reaction Ni(dmap)2* + H* → Ni(dmap)* + Hdmap* on Ni/Si-terminated NiSi(111) precovered with 2.6 H per nm², 1.54 nm² cell, Hdmap: 1-dimethylamino-2-propanol, dmap: 1-dimethylamino-2-propoxide
functional: optB88-vdW//rev-vdW-DF2
remark: the same calculation in rev-vdW-DF2 missed its lab check on clean surfaces' barriers; the barrier may be far too high, as the path may not begin at the reactant's lowest pose; the clean surface's value is doubtful; the barrier may be too low, as DFT didn't follow the whole path; the clean surface was searched harder than the layer; the clean surface's cell may differ in width
transition-state energy relative to that on the clean surface, both referenced to the gas phase: 0.33 eV

Hf₂Si₂O₅N₂ in non-crystalline form, reaction Hf-N + H2 → Hf-H + H-N of one molecule with one Hf-N bond, at one 2.22 Å bond picked as typical, with the attacked Hf bonded to 3 O and 4 N, and the leaving N to 4 Hf at angles of 94°, 112° and 113° to the bond, at the transition state
functional: r2SCAN+rVV10
remark: a learned potential made the glass; other bonds change too; the attacked bond doesn't fully break
wavenumber of the imaginary mode with the remaining glass immobilised: 73 cm^-1
internuclear distance r between the attacked hafnium and the leaving nitrogen: 2.33 Å
d(Hf–H) between the attacked atom and the attacking atom from the molecule: 2.24 Å
H–H separation between the attacking and transferring atoms of the molecule: 1.90 Å
r(leaving N···transferred H): 1.04 Å

bixbyite In2O3 [Ia-3], N on O's site next to Zn on In's site, charge +3, spin 1/2, on the In site with 6 O at a mean 2.19 Å, about C1 symmetry, nucleus: In with 6 O at 2.11 to 2.36 Å, 3.43 Å from the atom with the most spin
functional: PBEsol on HSE06 geometries
remark: the isotropic part lacks core polarization
Fermi contact hyperfine parameter a of ¹¹⁵In: 72.3 MHz
¹¹⁵In dipolar hyperfine coupling T (A∥ = A_iso + 2T): 4.55 MHz

gallium dangling bond bonded to three N with Ge substituted for the gallium atom, near the interface of SiO₂ on the polar faces of Al₀.₂₅Ga₀.₇₅N, 0.6 Å from interface 1 on the Al₀.₂₅Ga₀.₇₅N side, metal-face Al₀.₂₅Ga₀.₇₅N(0001) in contact with SiO₂
functional: HISS
remark: one site in one model; one charge is only metastable; the defect moves or rebonds away from this site; the carrier is trapped on other atoms nearby; the same calculation in HSE06 missed its lab check
-1/-2 trap level above the Al₀.₂₅Ga₀.₇₅N valence band edge: 4.92 eV

HF-induced splitting of SiF₃-NHCH₃ (SiCN model cluster) at its Si–N bond with H₃O⁺ as co-reactant under aqueous conditions, associative alternative to the most favorable pathway found, 1 M etchant as a preformed complex, 3 added explicit waters
functional: ωB97M-V/SMD//B3LYP-D4
remark: this method missed its lab check; ωB97M-V's Si-N barriers are far below those from measured etch rates
ΔG‡(25 °C, largest rise from reactants or any earlier minimum): 72.6 kJ/mol

product complex of the gas-phase abstraction Ir(Me-amd)(CO)2 + O → Ir(CH3NC(CH3)NCH2)(CO)2 + OH, triplet; Me-amd: N,N'-dimethylacetamidinate
functional: PBE0-D3(BJ)//ωB97X-D3(BJ)
remark: not checked against measurements
relative enthalpy at 298 K (vs. separated reactants): -185.4 kJ/mol

the gas-phase ligand exchange Pt(CH3)2(cod) + SiH2I2 → Pt(CH3)(cod)I + SiH2ICH3, cod: 1,5-cyclooctadiene
functional: transition-state theory with Eckart tunneling on ωB97M-V//ωB97X-D3(BJ)
remark: not checked against measurements; part of the path wasn't followed, so the barrier may be higher
log₁₀[k∞(100 °C)/(cm³ molec⁻¹ s⁻¹)]: -28.9
log₁₀[k∞(200 °C)/(cm³ molec⁻¹ s⁻¹)]: -26.3
log₁₀[k∞(300 °C)/(cm³ molec⁻¹ s⁻¹)]: -24.5
log₁₀[k∞(400 °C)/(cm³ molec⁻¹ s⁻¹)]: -23.3

dissociation step H₂(a) → 2 H(a) over Mo(321) with an adlayer of 2.7 CH₂CHCH₂ per nm², surface cell area 1.11 nm²
functional: harmonic transition-state theory on r2SCAN+rVV10//rev-vdW-DF2
remark: the same calculation in rev-vdW-DF2 missed its lab check on clean surfaces' barriers
log10(kf/s⁻¹) at 200 °C: 13.0
log10(kf/s⁻¹) at 300 °C: 13.1
log10(kf/s⁻¹) at 400 °C: 13.0
log10(k_rev/s⁻¹) at 300 °C, per site at unit coverages: 1.6
log₁₀ of the reaction probability per gas-surface collision at 300 °C, without blocking by the layer: -0.1

hcp Ru (112̄1)[11̄00] symmetric tilt grain boundary containing In, solute concentration at the boundary of 1 atom/0.84 nm²
functional: r2SCAN
remark: only its sign was checked against measurements; the host has moments that may be an artifact
change in ideal work of separation per segregant atom, Rice-Wang thermodynamic model, segregant at its most favourable site on either fracture surface (negative if embrittling): -2.44 eV
ΔW_sep per unit area with the solute on its preferred fracture surface, at the most stable site: -0.47 J/m²

indium gallium oxide (amorphous, 1 In per 5 Ga), In atom (neighbours O at 2.06, 2.08, 2.18, 2.18 and 2.23 Å; nearest metal Ga at 3.12 Å; 1.93 Å from the defect) at an O vacancy (charge +2; the missing O was bonded to 1 In and 2 Ga; nearest metals In at 1.9 Å, Ga at 2.0 Å, Ga at 2.6 Å, Ga at 2.7 Å and In at 3.3 Å)
functional: r2SCAN
remark: such values missed their lab check, which had only other elements; a learned potential made the glass; includes a lasting rearrangement of the glass; the sign means little, as η is near 1
quadrupole coupling constant C_Q of ¹¹⁵In: 213 MHz
electric-field-gradient (EFG) asymmetry η: 0.94

gaseous IrF2Cl, name: chlorodifluoroiridium
functional: binary-encounter-Bethe (BEB) theory on G0W0 levels//ωB97X-D3(BJ)
remark: not checked against measurements
σ_ion (total, electron impact, 12 eV): 0.281 Å²
σ_ion (total, electron impact, 15 eV): 1.24 Å²
σ_ion (total, electron impact, 20 eV): 3.56 Å²
σ_ion (total, electron impact, 30 eV): 7.04 Å²
σ_ion (total, electron impact, 50 eV): 10.2 Å²
σ_ion (total, electron impact, 70 eV): 11.1 Å²

C [Fd-3m], N on C's site next to interstitial H, net spin 1 μB at charge +1 and 0 μB at charge 0
functional: DD-r2SCAN
remark: such values missed their lab check
luminescence band width at 0 K for capture of an electron by the defect with charge +1: 0.67 eV

quartz (SiO₂) [P3₂21, trigonal], nearest-neighbor Oᵢ–Zr(Si) pair, spin-polarized, total moment 0 μB at charge state 0 and 1 μB at charge state -1
functional: DD-r2SCAN + one-dimensional multiphonon theory with HSE06 coupling
remark: a lower electronic state was found; other routes probably dominate; such values missed their lab check badly, and real capture can be far faster
direct multiphonon hole capture cross-section at room temperature, charge state -1: 7.3e-19 cm²

monoclinic HfO2 [P21/c], La on Hf's site next to W on Hf's site, charge -1, spin 1, about C1 symmetry, nucleus: Hf with 7 O at 2.04 to 2.24 Å, 3.49 Å from the atom with the most spin
functional: HSE06
N↑ − N↓ in the atom's Voronoi cell: 0.003 electrons
d contribution to the site's PAW-sphere spin magnetisation: 0.003 electrons

zincblende SiGe [F4̄3m, cubic], nearest-neighbor Sb(Si)–P(Ge) pair, an ordered alloy, charge 0, C3v symmetry, local vibrational mode: the only one, 2-fold degenerate
functional: r2SCAN
harmonic frequency: 477 cm^-1
harmonic frequency calculated in the 64-atom host supercell with one k-point: 463 cm^-1

Si–O cleavage reaction Si(CH₃)(OH)₂–OSi(OH)₃ + HF + H₃PO₄ in water (cluster model of low-k OSG), associative reaction path, 1 M etchant as a preformed complex, 3 added explicit waters
functional: ωB97M-V/C-PCM//B3LYP-D4
remark: this method missed its lab check; in ωB97M-V/SMD it lies below a neighboring minimum, so is no barrier from that side
G(TS2) − G(separated reactants) for Si–O bond breaking with H transfer at 25 °C: 53.4 kJ/mol

zincblende ZnO with 8.33% of the anion sites occupied by Se, Zn₄₈O₄₄Se₄ supercell, cell shape and volume relaxed to zero stress
functional: PBEsol
remark: not checked against measurements
energy relative to the wurtzite-type (B4) structure: 18.2 meV per formula unit

Si–O bond scission by water in the low-k SiOCH cluster model Si(CH₃)(OH)₂–OSiH₃ under aqueous conditions, direct path (no adduct), 1 extra explicit water, pure water
functional: ωB97M-V/SMD//B3LYP-D4
remark: this method missed its lab check
complexation free energy at 25 °C (reactant complex minus separated reactants): 12.8 kJ/mol
Gibbs energy at 25 °C of the activated complex (forming Si···O, breaking Si···O, transfer of 2 H) minus that of the isolated reactants: 128.6 kJ/mol
G_rel of the product complex (25 °C, reference: infinitely separated reactants): 30.3 kJ/mol

β-Ga₂O₃ [C2/m, monoclinic], nearest-neighbor Ti(Ga)–C(O) pair, spin-1/2 complex with net charge 0 and nearly Cs symmetry, on the gallium and oxygen sites with 6 O and 3 Ga neighbors at mean distances of 2.00 and 1.87 Å respectively
functional: DD-PBE0 on HSE06 geometries
remark: this charge is never the stable one
sum of C atomic spin populations: 0.70 electrons
sum of Ga atomic spin populations: 0.01 electrons
sum of O atomic spin populations: 0.17 electrons
sum of Ti atomic spin populations: 0.12 electrons

YAl₃N₄ [Cm, monoclinic], point defect Er(Al), ordered-alloy cell, site 2a, N coordination number 4, mean distance to these N atoms 1.96 Å, with elemental reference states as the atomic chemical potentials
functional: r2SCAN with HSE06 band edges
remark: the guest's 4f shell is frozen; not checked against measurements
formation energy (EF = Eg/2): -0.41 eV
ground-state defect charge for EF − EV = Eg/2: 0.00 e

gaseous Mn(CF3)(CO)5⁻, doublet, in loosely held pieces, anion of: pentacarbonyl(trifluoromethyl)manganese
functional: ωB97X-D3(BJ)
shortest d(Mn–C): 1.800 Å

H–Si(100)(2×1) with one Si–H bond per dimer atom, C atom (in C7H9Mn; bonded to H, 2 C and Mn; one of 4 alike) of the adsorbed product of the step Si-H* + Mn(EtCp)2 → Si-Mn(EtCp)* + EtCpH, coverage 0.85 × 10¹⁴ cm⁻²
functional: r2SCAN ΔSCF on r2SCAN+rVV10 geometries
remark: its lab check passed, but had no case like this; the product may have lower forms
BE(C 1s) relative to E_vac of the surface prior to adsorption (single-line experimental calibration): 289.45 eV

NbAs [I4₁md, tetragonal], unsupported (100) film with a thickness of 0.69 nm, made, slab of 4 atomic layers, ordered Cl adlayer (2.4 atoms/nm²) on the top surface, 300 K, transport along [001]
functional: PBEsol on rescaled r2SCAN geometries
remark: not checked against measurements; a slightly lower magnetic state may exist; for the clean film: a slightly lower magnetic state may exist
G_bal/G_bal,clean along the same crystal direction: 0.684

H diffusion along the coincidence interface of Ru(0001) with TiN(001), commensurate 16:11 interface supercell, rotated 4.3°, TiN strained 3.1%/-0.2%
functional: r2SCAN
remark: this method missed its lab check; an idealized interface
E_seg relative to the most stable bulk Ru site (negative = bound): -0.14 eV